VSiO(PO4)2 in P4/ncc by r2SCAN+U => swelling on filling with Li 4.0 %, mean voltage on filling with Li 1.81 V, energy above rivals once filled with Li 151 meV per atom, Li atoms taken up per formula unit 1, mean binding energy of Li in the voids 1.81 eV
O13 Si4 V2 in C2, #5 by r2SCAN+U => swelling on filling with Li -5.5 %, mean voltage on filling with Li 3.03 V, energy above rivals once filled with Li 55 meV per atom, Li atoms taken up per formula unit 2, mean binding energy of Li in the voids 3.03 eV
Ni1 O8 Tc2 in P$\bar{3}$c1, #165 by r2SCAN+U => swelling on filling with Li -11.3 %, mean voltage on filling with Li 2.67 V, energy above rivals once filled with Li 56 meV per atom, Li atoms taken up per formula unit 1, mean binding energy of Li in the voids 2.67 eV